Simulation summary

compound, symmetry, system, theory, remark, result
"silver (111) surface, bare before adsorption, with 6.9 × 10¹⁴ S atoms/cm² adsorbed", -, "removal of one surface atom as Ag(g), surface area of 0.86 nm² per cell", r2SCAN+rVV10, "not checked against measurements; a rebuilt layer, which a real surface needn't reach; an upper bound", "energy required for removal at the least strongly held site found, any ligands being taken from the surface 3.19 eV"
H diffusion along the Ir(111)/N-terminated TiN(111) coincidence interface, -, "domain-matched at 16:13 surface unit cells, 13.9° twist, TiN carrying strains of 0.8% and 0.8%", RPBE, the same calculation in r2SCAN missed its lab check; an idealized interface, "excess energy of H on a substitutional site over the most favorable H configuration there 0.18 eV; relative energy of interstitial H, referenced to the most stable H state there 0.00 eV"
the reaction Ni(tmeda)Cl2* → Ni(CH3N(CH3)CH2CHN(CH3)CH3)Cl2* + H* on Al/Ni-terminated NiAl(110) precovered with 21.9 Ni per nm², -, "1.64 nm² cell, tmeda: tetramethylethylenediamine", RPBE//rev-vdW-DF2, "may include the slab's own magnetism; the barrier may be too low, as DFT didn't follow the whole path; may be bound too weakly, as this method favours another spin", "energy of the activated complex relative to the reactant in the gas phase 0.77 eV; coverage-induced shift of the transition-state energy from its clean-surface value, both relative to the gas phase -1.78 eV"
TaSi2, P6222, "P(i) migration, kick-out path with P replacing lattice Si, fastest axis [001], PH3 and H2 partial pressures of 1 bar each, dilute limit, compound formation neglected", PBEsol + harmonic transition-state theory on rescaled r2SCAN geometries and vibrations, "not checked against measurements; one saddle of the network is mostly a move of host atoms, with an assumed prefactor", log10 permeability in atoms/(m·s) at 100 °C -38.0; log10 permeability in atoms/(m·s) at 400 °C -11.0; log10 permeability in atoms/(m·s) at 800 °C 1.6
the gas-phase dissociative ionization e⁻ + SiBr(NMe2)2 → SiBr(NMe2)⁺ + NMe2 + 2 e⁻, -, -, CCSD(T)//ωB97X-D3(BJ), not checked against measurements, thermochemical onset at 0 K 10.45 eV
wurtzite GaN, P63mc, "complex of an As-for-N substitution and a Ca-for-Ga substitution, charge +2, spin 1/2, about C1 symmetry, nucleus: Ga with 3 N at 1.90 to 1.94 Å and 1 As at 2.38 Å, 2.38 Å from the atom with the most spin", HSE06, the isotropic part lacks core polarization, Fermi contact term for ⁶⁹Ga -8.03 MHz; anisotropic part (A∥ − a_iso)/2 of the ⁶⁹Ga hyperfine interaction 17.5 MHz
4H-SiC, -, "Al-for-C substitution, C(h) site, total magnetization 1 μ_B (q = 0) and 0 μ_B (q = -1), metastable structure at q = -1", DD-r2SCAN, "the same atoms are lower as another defect; such barriers missed their lab check, and real ones can be far lower", "ΔE_b for electron capture, q = 0 (classical, from potential energy curves along the configuration coordinate) 0.89 eV; Marcus-theory energy barrier to electron capture, initial charge 0 0.85 eV; Marcus barrier for hole capture in charge state -1 1.83 eV"
gaseous SiFClI, -, name: chlorofluoroiodosilyl radical, binary-encounter-Bethe (BEB) theory on G0W0 levels//ωB97X-D3(BJ), not checked against measurements, total electron-impact ionization cross section at 10 eV 0.0767 Å²; total electron-impact ionization cross section at 12 eV 0.748 Å²; total electron-impact ionization cross section at 15 eV 2.48 Å²; total electron-impact ionization cross section at 20 eV 5.39 Å²; total electron-impact ionization cross section at 30 eV 9.23 Å²; total electron-impact ionization cross section at 50 eV 12.0 Å²
monoclinic Ga2O3, -, "complex of an interstitial H atom and an O interstitial, overall spin moment 0 μB when the defect charge is +1, 1 μB when it is 0", DD-r2SCAN, "a lower electronic state was found; one charge is never the lowest (negative U); one vibration describes it poorly; from an extrapolated curve; such barriers missed their lab check, and real ones can be far lower", "ΔE_b for electron capture, q = +1 (classical, from potential energy curves along the configuration coordinate) 0.70 eV; Marcus-theory energy barrier to electron capture, initial charge +1 0.41 eV"
dissociation of adsorbed SiH3OCH(CH3)2 into adsorbed CH3CH(CH3)O and SiH3 on Si/Ti-terminated C54-TiSi2(131) (axis setting a < b < c), -, -, harmonic transition-state theory on optB88-vdW//rev-vdW-DF2, "the same calculation in rev-vdW-DF2 missed its lab check on barriers; no saddle, as the path falls straight to the products", log₁₀ of the forward rate constant k_f (s⁻¹) at 200 °C 13.0; log₁₀ of the forward rate constant k_f (s⁻¹) at 300 °C 13.1; log₁₀ of the forward rate constant k_f (s⁻¹) at 400 °C 13.1; log10 of the backward rate constant in site⁻¹ s⁻¹ at 300 °C and unit coverages 5.8; log10 of the fraction of gas-phase collisions with the surface that lead to reaction at 300 °C 0.0
a-Hf2Si2O5N2, -, "reaction Hf-N + H2 → Hf-H + H-N of one molecule with one Hf-N bond, lowest identified by screening such bonds", r2SCAN on r2SCAN+rVV10 geometries, "barely checked against measurements; a learned potential made the glass; probably about 0.2 eV too low, to judge by coupled cluster on molecules; the search is unsure in glasses with a metal; not counting bonds whose product is barely a minimum; the attacked bond doesn't fully break", energy of the transition state with respect to the separated reactants (free molecule and glass) 0.61 eV
PtSi, Pnma, "MnP prototype, b < a < c setting, [010] tensile loading, other stresses relaxed to zero", r2SCAN, "in r2SCAN the structure is unstable, or nearly so, even before it's strained", separation of the platinum–silicon neighbours most extended by the load at 0% applied tensile strain 2.665 Å; separation of the platinum–silicon neighbours most extended by the load at 1% applied tensile strain 2.672 Å; separation of the platinum–silicon neighbours most extended by the load at 2.5% applied tensile strain 2.686 Å; separation of the platinum–silicon neighbours most extended by the load at 5% applied tensile strain 2.713 Å; separation of the platinum–silicon neighbours most extended by the load at 7.5% applied tensile strain 2.748 Å; separation of the platinum–silicon neighbours most extended by the load at 10% applied tensile strain 2.790 Å